First-principles data

With LAK on r²SCAN geometries, we obtain for an O atom (bonded to 1 In and 3 Zn; 2.73 Å from the defect) at interstitial H (charge -1; as H on metal; nearest metals Ga at 1.6 Å, In at 2.2 Å, Zn at 2.5 Å, In at 3.4 Å and Ga at 3.5 Å) in a-In–Ga–Zn–O with cation ratio In:Ga:Zn = 1:1:4 (remark: such values missed their lab check; a learned potential made the glass; usually not the lowest form at this charge; includes a lasting rearrangement of the glass) a ¹⁷O quadrupole coupling C_Q (eQV_zz/h) of -2.09 MHz.

With B2GP-PLYP-D3(BJ)//ωB97X-D3(BJ), we obtain for the gas-phase dissociative electron attachment e⁻ + EtPO3H2 → CH3CH2PO2OH + H⁻ (parent molecule: ethylphosphonic acid) (remark: not checked against measurements) a 0 K thermochemical limit for the reaction of 4.27 eV.